Computed values

When an O atom (neighbours Zn at 1.96 Å (which has 3 O), Zn at 2.03 Å (4 O), In at 2.18 Å (6 O), In at 2.37 Å (4 O); 3.49 Å from the defect) at an O vacancy (charge +1; the missing O was bonded to 3 In; nearest metals In at 2.0 Å, In at 2.3 Å, In at 2.4 Å, Ga at 3.3 Å and Ga at 3.7 Å) in low-density a-InGaZnO$_4$ (ρ = 4.75 g/cm³) is calculated with LAK on r²SCAN geometries (remark: not checked against measurements; a learned potential made the glass; this form is never the stable one in HSE06), the isotropic ¹⁷O hyperfine constant a$_{iso}$ is -65.7 MHz, the smallest-magnitude principal component of the oxygen-17 hyperfine interaction is -52.4 MHz, the principal ¹⁷O hyperfine coupling constant of intermediate magnitude is -52.9 MHz and the largest-magnitude ¹⁷O A-tensor principal component is -91.8 MHz.